First-principles data

Formula	Symmetry	Functional	Remark	CBM effective mass [m0]	expt.
niobium pentoxide	C2/m	HLE17	doubtful: a label or description may not fit the structure that was computed	0.84	Nb2O5 (α): electron mass 4 m_e (oxygen-deficient, n-type, Seebeck effect)